Calculated properties

crystal	case	functional	remark	result
α-cristobalite SiO2(101) with 2.4 OSiMe3 and 2.4 OH per nm²	reaction O-H* + HfCl4 → O-HfCl3* + HCl (first ligand exchange), 1.63 nm² cell	transition-state theory on r2SCAN+rVV10	this method missed its lab check on barriers; the products lie above the transition state	log10 of the reaction rate per free site in s⁻¹ from the gas at 1 Torr and 200 °C 3.8; log10 of the reaction rate per free site in s⁻¹ from the gas at 1 Torr and 300 °C 3.2; log10 of the reaction rate per free site in s⁻¹ from the gas at 1 Torr and 400 °C 2.8; log10(k/s⁻¹) from the adsorbed state at 100 °C 5.3; log10(k/s⁻¹) from the adsorbed state at 200 °C 6.9; log10(k/s⁻¹) from the adsorbed state at 300 °C 7.9
gaseous RuF3(NH2)⁺	doublet, cation of: amidotrifluororuthenium	ωB97M-V//ωB97X-D3(BJ)	-	electronic energy difference E(quartet) − E(doublet) 0.48 eV
free-standing (010) slab of polar orthorhombic (Pca21) HfO2 with 6 cation layers	polar axis c, with 2 × (O added as a peroxide) on each face per 26 Å² cell	r2SCAN on r2SCAN+rVV10 geometries	not checked against measurements	surface formation energy (mean of both faces, relative to the crystal and free O2 at 0 K) 2.24 J/m²; E_form from bulk monoclinic P21/c and free molecular O2 at 0 K 675.3 meV per cation; bulk energy of the parent phase with respect to monoclinic P21/c bulk 61.7 meV per cation; energy to add oxygen from O2 to the adsorbate-free film as peroxide, per added atom (negative if downhill) 0.132 eV; abs. face-to-face vacuum-level offset 1.31 eV
In-Ga-Zn oxide (amorphous, 1:3:2 metal atomic ratio)	O atom (of a hydroxyl; neighbours Zn at 1.94 Å (which has 4 O), Zn at 1.98 Å (4 O), Zn at 2.16 Å (4 O); H at 0.998 Å; 1.0 Å from the defect) at interstitial H (charge +1; as a hydroxyl; nearest metals Zn at 2.2 Å, Zn at 2.4 Å, Ga at 2.4 Å, Zn at 2.5 Å and Zn at 2.5 Å), 1 eV broadening, energy scale calibrated to ZnO's measured peak	LAK with a full core hole on r2SCAN geometries	not checked against measurements; a learned potential made the glass	X-ray absorption cross-section σ at O K-edge peak 1 of 3 1.08 Mb; O K-edge XAS peak cross-section (peak 2 of 3) 0.87 Mb; absolute height of the 3rd of 3 oxygen K-edge absorption peaks 1.10 Mb
InGaZnO4 (amorphous, quench rate = 3 K/ps)	In atom (neighbours O at 2.10, 2.10, 2.21 and 2.21 Å; H at 1.85 Å; nearest metal Ga at 3.18 Å; 1.85 Å from the defect) at an O vacancy holding one H (charge +1; as H on metal; the missing O was bonded to 3 Ga; nearest metals Ga at 1.6 Å, Ga at 2.1 Å, Ga at 2.7 Å, Ga at 2.8 Å and In at 3.3 Å)	DFT (r2SCAN)	not checked against measurements; a learned potential made the glass; includes a lasting rearrangement of the glass; without the cell's charged background, about 0.2 eV higher per unit of positive charge; with the core hole its sign may differ	In 1s binding energy shift in the initial-state approximation, relative to the In mean in the pristine film 0.06 eV; In 1s binding energy shift in the initial-state approximation, relative to the same atom without the defect -0.60 eV
a-Al2O3 (7.2 OH/nm²)	reaction [C6H4N3]* + Mo(CO)6 → [C6H4N3]Mo(CO)5* + CO at a full inhibitor layer of benzotriazole (bound by benzotriazole + OH* → C6H4N3* + H2O; 3.6 per nm²), 1.11 nm² cell	optB88-vdW//r2SCAN+rVV10	not checked against measurements; one patch of a glass that a learned potential made; the slab has a lower form	apparent activation energy relative to the separated reactants 0.94 eV; activation barrier from the adsorbed state 1.69 eV; E(adsorbed products) − E(separated reactants) 0.04 eV; overall energy change of reaction from isolated reactants to isolated products 0.29 eV
bare Mo(110) surface	C atom (bonded to 3 H and Pt, and to Mo of the surface) of intact adsorbed Pt(MeCp)Me3, coverage 0.89 per nm²	RPBE ΔSCF on r2SCAN+rVV10 geometries	its lab check passed, but had no case like this; partly dissociated, with a bond stretched by over 18%	C 1s core-electron binding energy (CEBE) from EF on a scale anchored to one measured line 283.76 eV
bare Ir(111) surface	C atom (in C6H5CoO; bonded to O and Co, and to Ir of the surface) of the adsorbed product of the step CoCp(CO)2 → Co(C5H5)(CO)* + CO*, coverage 0.98 per nm²	PBEsol ΔSCF on r2SCAN+rVV10 geometries	its lab check passed, but had no case like this; the product may have lower forms	C 1s core-electron binding energy (CEBE) from EF on a scale anchored to one measured line 285.74 eV